## tetragonal AgAuH₆Rb₂ (I4/mmm, #139), (100)-oriented surface, 8.7-Å-thick slab
DFT (LDA) results
EA: 2.34 eV

## trigonal AlInPSb (P3m1, #156), (112̄0)-oriented surface, 6.3-Å-thick slab
PBEsol+D3(BJ) results
EA: 4.29 eV